When a neutral Tl antisite on the Pd site (Tl_Pd) in Tl2PdBr4 in P4/mmm, No. 123 (cell size N_atoms = 28) is calculated with r2SCAN0 (remark: doubtful), the calculated largest eigenvalue gap in the neighborhood of the Fermi level is 1.610 eV. When Sn3Ge2Si in Pmm2, No. 25 is calculated with SCAN+rVV10, the density of states N(E) averaged over approximately E_F ± 0.4 eV is 0.099 states/eV per atom. We ran OFR2 on a neutral N vacancy (V_N) in ScTiSnN in P63mc, No. 186 (cell size N_atoms = 32) and found that its density of states N(E) averaged over approximately E_F ± 0.4 eV is 0.551 states/eV per atom. When a Mo atom occupying a Ca lattice site (Mo_Ca) in calcium orthostannate in Pbam, No. 55 (1/8 substitution) is calculated with B3PW91 (remark: doubtful: the moment doesn't fit the electron count, so bands are partly filled on this k-mesh), the calculated largest eigenvalue gap in the neighborhood of the Fermi level is 2.462 eV, the calculated energy of the lowest unoccupied state relative to the highest occupied state is 0.000 eV, the net μ_spin per cell is 2.5 Bohr magnetons and the largest local spin magnetic moment μ_spin is 2.127 Bohr magnetons. Experimentally, undoped Ca2SnO4 (Pbam) has a band gap of 5.05 eV. When ZrTi3Fe4H4 in Fmm2, No. 42 is calculated with PBEsol, the formation enthalpy is -0.4 eV atom⁻¹. When a neutral H interstitial in TiTa5Pt2 in P-4m2 (32-atom cell) is calculated with PBEsol, the density of states N(E) averaged over approximately E_F ± 0.4 eV is 0.838 states/eV per atom. We ran r2SCAN+SOC on Sr2IrPt3Ge4 in P-4m2, No. 115 and found that its density of states N(E) averaged over approximately E_F ± 0.4 eV is 0.420 states/eV per atom. When Rb2Li2Zn2Te3S in C2, No. 5 is calculated with PBE0, the calculated energy band gap is 3.0 eV. When a Lu atom occupying a Ho lattice site (Lu_Ho) in Ho2CN2O2 in P-3m1, No. 164 (1/8 substitution) is calculated with r2SCAN, the energy of substitution is 0.2 eV. We ran HSE06 on PdNiAuIn2 (11-20) in P3m1, No. 156 (thickness t = 6.5 Å) and found that its vacuum work function is 4.4 eV. We ran r2SCAN on Hf substituting for Ti in TiRhZn in P-3m1 (1 in 12) and found that its energy of substitution is 0.1 eV. When CaAl4 in I4/mmm, No. 139 is calculated with HSE06, the calculated energy band gap is 0.0 eV. When YMn2Ga4 (101) in I4/mmm, No. 139 (thickness t = 4.0 Å) is calculated with r2SCAN+rVV10, the density of states N(E) averaged over approximately E_F ± 0.2 eV is 0.519 states/eV per atom, the DOS spin polarization near E_F is 17.37 % and the largest local spin magnetic moment μ_spin is 4.218 Bohr magnetons. We ran r2SCAN on a Te atom occupying a P lattice site (Te_P) (site 4 of 6) in Ga7P6As in Cm, No. 8 (1/12 substitution) and found that its lattice parameter along the a axis is 12.92 Å, its cell parameter along the b axis is 3.935 Å, its length of lattice vector c is 11.73 Å, its mean distance between the dopant and its 4 nearest neighbours is 2.673 Å and its relative change in volume per atom is 2.986 %. When C substituting for O (site 2 of 4) in alpha-Cu3V2O8 in P-1 (1 in 16) is calculated with r2SCAN, the energy of substitution is 4.7 eV. We ran PBEsol on YAuCuIn (110) in F-43m, No. 216 (thickness t = 4.8 Å) and found that its density of states N(E) averaged over approximately E_F ± 0.2 eV is 0.555 states/eV per atom.